Calculated properties

Calculations on LaZr2Si2 (Cmmm) with DFT (r2SCAN) yield a theoretical density of 5.60 g/cm^3, a ΔE vs. competing phases of 250 meV atom⁻¹, a cohesion energy of 5.54 eV per atom and a DOS at the Fermi level of 0.83 per eV per atom. With r²SCAN+rVV10, we obtain for Bi2Br3Cl3 (P3, trigonal) a formation energy from the elements of -0.99 eV per atom. Calculations on RbBiO3 (Pm-3m, cubic) with DFT (r2SCAN) yield a formation energy from the elements of -1.16 eV per atom. With r²SCAN+rVV10, we obtain for LaAl2Ge2 (P-3m1) a majority-minus-minority spin polarisation of the current of 0.0 %, a r.m.s. velocity on the Fermi surface of 7.00 10⁵ m/s, a minimum plasma frequency over all directions of 2.00 eV, a ρ × λ of 18.1 10⁻¹⁶ Ω m², a ρ × λ (best axis) of 13.3 10⁻¹⁶ Ω m² and a resistivity times electron mean free path along the axis where the product is largest of 67.6 10⁻¹⁶ Ω m². With DFT (r2SCAN), we obtain for KTaO2(OH)2 (P31m, trigonal) a net spin moment of 0.00 Bohr magnetons per atom. Calculations on K2HgI2F2 (I4/mmm, tetragonal) with optB86b-vdW yield an average volume per atom of 27.9 Å3/atom. With r²SCAN+rVV10, we obtain for ThNiSi (I41md, tetragonal) a hyperbolic window width ΔE of 0.00 eV, a C* (CIE L*C*h) of 3, a lightness in CIE L*a*b* colour space of 77, an a* value of -1, a CIELAB b* of 2 and a smallest eigenvalue of the plasma frequency tensor of 2.64 eV. With r²SCAN+rVV10, we obtain for Hg2TaOF4 (P-1, triclinic) a calculated Kane energy E_P of the lowest direct interband transition of 3.58 eV.